bond-breaking step CH2C(O)CHC(CH2)O* → CH2C(O)CHC(CH)O* + hydrogen adatom on ruthenium (0001) with a preadsorbed CO density of 3.9 nm⁻², in-plane cell area 1.02 nm² by RPBE//rev-vdW-DF2 -> E_TS − E_IS, with the adsorbed reactant as initial state 0.95 eV, E_TS − E(separately adsorbed products) 0.72 eV, ΔE_TS relative to the clean surface (gas-phase reference for both) 0.72 eV
reaction Ni(Cp)* → Ni* + (Cp)* on Al/Ni-terminated NiAl(110) precovered with 2.1 I per nm², in-plane cell area 0.94 nm² by r2SCAN+rVV10//rev-vdW-DF2 (remark: the same calculation in rev-vdW-DF2 missed its lab check on clean surfaces' barriers; only an estimate, as no saddle converged) -> E_TS − E_IS, with the adsorbed reactant as initial state 1.87 eV, E_TS − E(separately adsorbed products) 0.78 eV, ΔE_TS relative to the clean surface (gas-phase reference for both) -0.17 eV
SiO* → O* + Si* on the Si-terminated C54-TiSi2(111) surface by RPBE//rev-vdW-DF2 -> E_TS − E_IS, with the adsorbed reactant as initial state 0.40 eV, apparent activation barrier, referenced to the gas-phase reactant -1.31 eV
the reaction N2* → 2 N* on Ni(111) by optB88-vdW//rev-vdW-DF2 (remark: the same calculation in rev-vdW-DF2 missed its lab check) -> E_TS − E_IS, with the adsorbed reactant as initial state 2.05 eV, apparent activation barrier, referenced to the gas-phase reactant 1.52 eV
the reaction Ru(C6H6)(chd)* → Ru(cyclo[CH2CHCHCHCHCH])(C6H6)* + H* on Ru/Si-terminated CsCl-type RuSi(110), chd: 1,3-cyclohexadiene by rev-vdW-DF2 (remark: this method missed its lab check) -> E_TS − E_IS, with the adsorbed reactant as initial state 0.58 eV, apparent activation barrier, referenced to the gas-phase reactant -0.26 eV
the reaction SiO* → O* + Si* on Si-terminated tetragonal MoSi2(112) by rev-vdW-DF2 (remark: this method missed its lab check; the surface itself rearranges) -> E_TS − E_IS, with the adsorbed reactant as initial state 0.84 eV
H2(a) → 2 H(a) over Mo(110) by optB88-vdW//rev-vdW-DF2 (remark: the same calculation in rev-vdW-DF2 missed its lab check; it probably has a faster way to split) -> E_TS − E_IS, with the adsorbed reactant as initial state 0.09 eV, apparent activation barrier, referenced to the gas-phase reactant -0.27 eV
process *cyclo-C5H5 → *CHCHCHCHCH on the Co(0001) facet by RPBE//rev-vdW-DF2 -> E_TS − E_IS, with the adsorbed reactant as initial state 0.93 eV
H2O(a) → OH(a) + H(a) on the Ir(211) facet by rev-vdW-DF2 (remark: this method missed its lab check) -> E_TS − E_IS, with the adsorbed reactant as initial state 0.62 eV, apparent activation barrier, referenced to the gas-phase reactant -0.11 eV
the reaction cyclo[CH(O)CH2CH2CHCHCH2CH2CH]* → cyclo[CCH2CH2CH(O)CHCH2CH2CH]* + H* on Rh(111) by RPBE//rev-vdW-DF2 -> E_TS − E_IS, with the adsorbed reactant as initial state 0.46 eV
surface reaction CH3CCHC(CH3)O_ads → CH3CCHCCH3_ads + O_ads on RhAl(110), Al/Rh termination by RPBE//rev-vdW-DF2 -> E_TS − E_IS, with the adsorbed reactant as initial state 0.69 eV
splitting of SiBr2N(CH3)2* into N(CH3)2* and SiBr2* on the TaSi2(10-12) surface with silicon as the outermost layer by optB88-vdW//rev-vdW-DF2 (remark: the same calculation in rev-vdW-DF2 missed its lab check) -> E_TS − E_IS, with the adsorbed reactant as initial state 0.77 eV